First-principles data

BLYP run on MoF₅ (molybdenum pentafluoride) [C2/m] (remark: it relaxed far from the starting structure) finished: spin moment per Mo atom = 0.45 μB
PBE+U run on cubic GaMo₄S₈ finished: spin moment per Mo atom = 2.07 μB
RPBE run on monoclinic molybdenum dioxide finished: spin moment per Mo atom = 0.00 μB
r2SCAN-L run on Ge3 Mo5 [P6₃/mcm] finished: spin moment per Mo atom = 0.00 μB
AM05 run on red bronze KMo₃O₉ finished: spin moment per Mo atom = 0.00 μB
r2SCAN-L run on Mo₂S₃ (molybdenum sesquisulfide) [P2₁/m] finished: spin moment per Mo atom = 0.10 μB
PBE+U run on MoOCl₂ (molybdenum oxydichloride) [C2/m] finished: spin moment per Mo atom = 1.16 μB
DFT-PBEsol run on MoBr3 [Pmmn] finished: spin moment per Mo atom = 1.45 μB